- Si on Ti's site in a stack of monoclinic HfO$_{2}$(010) between TiN(001) electrodes with 3.7 more O per nm², outermost electrode layer at interface 1, site coordinated by 5 N + 1 O, 9.4×10¹³ cm⁻²: PBEsol (remark: one site in one model; only its sign was checked against measurements) change in electron barrier height, ΔΦ$_{B}$,n (positive = higher EWF) -0.07 eV
- O on N's site in a stack of orthorhombic Hf0.5Zr0.5O2 between TiN(111) electrodes with 5.6 more O per nm², 3.5 Å into the electrode, measured from interface 1, bonded to 6×Ti, 6.3×10¹³/cm²: PBEsol (remark: one site in one model; the oxide holds a little charge at the Fermi level; only its sign was checked against measurements) change in electron barrier height, ΔΦ$_{B}$,n (positive = higher EWF) -0.01 eV